Within rMS-RPBEl, substitutional magnesium on the bismuth site (site 2 of 2) in orthorhombic intermetallic Pd3Bi [Pmma] (1-in-8 replacement) is found to have a substitution energy of -0.98 eV.
W substituting for La in delafossite LaCuO2 [R-3m] (1 in 8) was studied in SOGGA (remark: doubtful: it includes the strain energy of another functional's geometry), where its substitution energy equals 7.47 eV.
Within PET-MAD-S 1.6 (machine-learned potential), substitutional barium on the cesium site in monoclinic CsTlIn2I4 (cesium thallium indium iodide) [P2/m] (1-in-4 replacement) is found to have a substitution energy of -1.15 eV.
Within HSE06, Zn substituting for Al in Hf2PtAl2 [P4/mbm] (1 in 16) is found to have a substitution energy of 0.92 eV.
Within HSE06, substitutional magnesium on the cadmium site (site 3 of 4) in rhombohedral Cd4Hg3Te7 (cadmium mercury telluride) [R3m] (1-in-12 replacement) is found to have a substitution energy of -0.87 eV.
Within PET-OMat-S (machine-learned potential), substitutional bismuth on the antimony site (9-fold site) in tetragonal Ti2SiSb3 [P-4m2] (1-in-12 replacement) is found to have a substitution energy of 0.52 eV.
Sc substituting for Ca in CaMgNiGe2 [I-4m2] (1 in 5) was studied in HSE06, where its substitution energy equals -0.38 eV.
Within HSE06, substitutional palladium on the ruthenium site in tetragonal SrRu2GeP [I4mm] (1-in-10 replacement) is found to have a substitution energy of -0.28 eV.
Within vdW-DF2, substitutional indium on the zinc site in monoclinic Ba3Zn2P4 (barium zinc phosphide) [C2/m] (1-in-8 replacement) (remark: doubtful: it includes the strain energy of another functional's geometry) is found to have a substitution energy of 0.66 eV.
Substitutional silver on the gold site (12-fold site) in tetragonal intermetallic MgAu5Al [P4/mmm] (1-in-20 replacement) was studied in r2SCAN+SOC, where its substitution energy equals 0.21 eV.
Within MACE-MPA-0 (machine-learned potential), V substituting for W in TaW2Mo5 [I4/mmm] (1 in 8) is found to have a substitution energy of -0.22 eV.
Within optB88-vdW, Au substituting for Pd in Sc2Pd2Ge [C2/c] (1 in 12) (remark: doubtful: it includes the strain energy of another functional's geometry) is found to have a substitution energy of 0.34 eV.